Relaxed structures from a DFT study of the reaction Si2Cl6* → 2 SiCl3* on Si-terminated CoSi2(111) precovered with 8.1 Cl per nm²

They can include metastable forms and reference structures, such as a clean host or a free molecule. Learned potentials proposed many of the starting structures, and made any amorphous part.

A slab (Cl9Co36Si72), relaxed in rev-vdW-DF2 with the first 54 atoms held:
117
Lattice="11.3475 0 0 -5.6737 9.8272 0 0 0 32.5" pbc="T T F"
Si 0 2.184 6
Si 3.783 2.184 6
Si 7.565 2.184 6
Si -1.891 5.46 6
Si 1.891 5.46 6
Si 5.674 5.46 6
Si -3.782 8.735 6
Si 0 8.735 6
Si 3.783 8.735 6
Co 1.891 1.092 6.772
Co 5.674 1.092 6.772
Co 9.456 1.092 6.772
Co 0 4.368 6.772
Co 3.783 4.368 6.772
Co 7.565 4.368 6.772
Co -1.891 7.643 6.772
Co 1.891 7.643 6.772
Co 5.674 7.643 6.772
Si 0 0 7.544
Si 3.783 0 7.544
Si 7.565 0 7.544
Si -1.891 3.276 7.544
Si 1.891 3.276 7.544
Si 5.674 3.276 7.544
Si -3.783 6.552 7.544
Si 0 6.552 7.544
Si 3.783 6.552 7.544
Si 1.891 1.092 9.088
Si 5.674 1.092 9.088
Si 9.456 1.092 9.088
Si 0 4.368 9.088
Si 3.783 4.368 9.088
Si 7.565 4.368 9.088
Si -1.891 7.643 9.088
Si 1.891 7.643 9.088
Si 5.674 7.643 9.088
Co 0 0 9.861
Co 3.783 0 9.861
Co 7.565 0 9.861
Co -1.891 3.276 9.861
Co 1.891 3.276 9.861
Co 5.674 3.276 9.861
Co -3.783 6.552 9.861
Co 0 6.552 9.861
Co 3.783 6.552 9.861
Si 0 2.184 10.633
Si 3.783 2.184 10.633
Si 7.565 2.184 10.633
Si -1.891 5.46 10.633
Si 1.891 5.46 10.633
Si 5.674 5.46 10.633
Si -3.782 8.735 10.633
Si 0 8.735 10.633
Si 3.783 8.735 10.633
Si 3.814 0.006 12.175
Si -1.877 3.268 12.175
Si 1.9 3.266 12.175
Si 5.688 3.254 12.17
Si -3.764 6.534 12.177
Si 0.017 6.545 12.177
Si 3.769 6.545 12.172
Si -5.656 9.824 12.169
Si 1.902 9.824 12.17
Co 5.656 5.444 12.937
Co -3.742 8.714 12.933
Co -0.007 2.173 12.964
Co 3.813 2.189 12.964
Co 7.58 2.161 12.972
Co 1.888 5.429 12.994
Co -1.865 5.462 12.969
Co 0.007 8.741 12.97
Co 3.799 8.754 12.972
Si 1.907 1.089 13.606
Si 7.571 4.36 13.588
Si 1.9 7.646 13.606
Si 5.69 7.646 13.6
Si 3.787 4.362 13.746
Si -1.866 7.643 13.74
Si 5.683 1.079 13.757
Si 9.452 1.094 13.77
Si -0.008 4.351 13.759
Si -0.059 2.175 15.244
Si 5.592 5.552 15.219
Si -3.685 8.769 15.225
Si 3.814 2.182 15.254
Si 7.577 2.18 15.265
Si 1.903 5.343 15.29
Si -1.867 5.466 15.271
Si 0.015 8.755 15.283
Si 3.763 8.78 15.293
Co 7.509 4.457 15.822
Co 1.911 7.554 15.841
Co 1.882 1.15 15.862
Co 5.705 7.74 15.854
Co 5.675 1.056 16.109
Co -0.062 4.309 16.112
Co 3.81 4.379 16.114
Co -1.876 7.676 16.092
Co 9.396 1.141 16.163
Si 5.743 3.337 16.506
Si 7.5 6.594 16.511
Si 0.091 0.029 16.571
Si 0.058 6.533 16.556
Si 3.839 6.644 16.691
Si 3.669 0.06 16.77
Si 1.896 3.171 16.775
Si 9.248 3.363 16.756
Si 1.863 9.672 16.757
Cl 5.921 2.103 18.242
Cl 10.376 0.666 18.32
Cl 0.423 3.796 18.322
Cl 3.39 3.831 18.323
Cl -0.999 7.047 18.342
Cl 4.239 6.908 18.737
Cl 3.265 0.126 18.839
Cl 8.741 3.695 18.783
Cl 1.712 9.229 18.806
